Calculated properties

| formula | symmetry | case | method | remark | result |
|---|---|---|---|---|---|
| monoclinic hafnium oxide | - | F_O-Sr_Hf associate, charge 0, spin 1/2, on the O site with 3 Hf at a mean 2.08 Å, about C1 symmetry, nucleus: Hf with 7 O at 2.02 to 2.43 Å, 2.03 Å from the atom with the most spin | r²SCAN on HSE06 geometries | this charge is never the stable one | net spin on the atom (in its Voronoi cell) -0.014 electrons |
| zinc-blende InP | F-43m | P on In's site, net spin 0 μB at charge +2 and 1 μB at charge +1 | r²SCAN + one-dimensional multiphonon theory with HSE06 coupling | from an extrapolated curve; near or past the s-wave limit, so it only shows fast capture; depends on where the coupling is taken; such values missed their lab check badly, and real capture can be far faster | direct multiphonon capture cross-section at 300 K (electron capture at charge +2) 1.9e-12 cm² |
| a-SiO2 with 2.1 OSiMe3/nm² and 2.1 OH/nm² | - | etch step (*O)3Si(OSi(CH3)3) + HF(g) + NH3(g) → (*O)2SiF(OSi(CH3)3) + *OH + NH3(g) (HF breaking the Si-O back bond, with NH3 as the proton's relay), Si site with initial Si-O bond lengths of 1.59, 1.61, 1.65 and 1.65 Å, cleavage of the 1.61 Å bond, 1.45 nm² surface cell | r²SCAN+rVV10 | one patch of a glass that a learned potential made; one site of one small amorphous model | highest occupied level of the slab (before the step, relative to vacuum) -7.00 eV; lowest unoccupied level of the slab (before the step, relative to vacuum) -1.40 eV; highest occupied level of the slab (after the step, with any gaseous product gone, relative to vacuum) -7.06 eV; lowest unoccupied level of the slab (after the step, with any gaseous product gone, relative to vacuum) -1.31 eV |
| NH2/NH-terminated β-Si3N4(0001) (6.0 NH2 nm⁻², 6.0 NH nm⁻²) | - | band of the symmetric N-H stretch of weakly hydrogen-bonded NH2 bonded to Si (5 modes per cell) at the reacting site before the step N-MoF5* + NH3 → N-MoF4(NH2)* + HF (earlier: MoF6 binds at N-H and loses F as HF; one surface proton had also moved), slab model with a cell area of 1.5 nm² | DFT (PBEsol) | not checked against measurements; rough, from few k-points | infrared intensity (per cell, summed over both in-plane directions) 460 km/mol |